Simulation summary

[r2SCAN meta-GGA] amorphous In-Ga-Zn oxide (In:Ga:Zn = 1:1:4), Zn atom (bonded to 4 O; 3.25 Å from the defect) at an O vacancy (charge 0; the missing O was bonded to 2 In and 2 Zn; nearest metals In at 1.5 Å, Zn at 1.8 Å, Zn at 2.2 Å, Ga at 3.0 Å and In at 3.1 Å) (remark: such values missed their lab check; a learned potential made the glass): C_Q(⁶⁷Zn) = 39.5 MHz, quadrupolar asymmetry parameter ηQ = 0.44
[LAK on r²SCAN geometries] amorphous In-Zn oxide (In:Zn = 1:5), Zn atom (bonded to 4 O; 2.03 Å from the defect) at an O vacancy (charge +2; the missing O was bonded to 2 In and 2 Zn; nearest metals Zn at 2.0 Å, In at 2.4 Å, Zn at 2.6 Å, In at 2.9 Å and Zn at 3.3 Å) (remark: such values missed their lab check; a learned potential made the glass): C_Q(⁶⁷Zn) = 24.8 MHz
[LAK on r²SCAN geometries] amorphous 1:1:2 indium-gallium-zinc oxide, Zn atom (bonded to 4 O; 2.57 Å from the defect) at interstitial H (charge -1; as H on metal; nearest metals Ga at 1.6 Å, In at 2.2 Å, Zn at 2.6 Å, Zn at 2.7 Å and Ga at 3.6 Å) (remark: such values missed their lab check; a learned potential made the glass; usually not the lowest form at this charge; includes a lasting rearrangement of the glass): C_Q(⁶⁷Zn) = -26.2 MHz
[r2SCAN meta-GGA] amorphous Ga-Zn oxide (Ga:Zn = 1:2), Zn atom (bonded to 4 O; 3.54 Å from the defect) at an O vacancy (charge +2; the missing O was bonded to 1 Ga and 2 Zn; nearest metals Zn at 2.0 Å, Ga at 2.0 Å, Zn at 2.2 Å, Ga at 3.2 Å and Zn at 3.2 Å) (remark: such values missed their lab check; a learned potential made the glass; includes a lasting rearrangement of the glass; the sign means little, as η is near 1): C_Q(⁶⁷Zn) = -27.2 MHz, quadrupolar asymmetry parameter ηQ = 0.92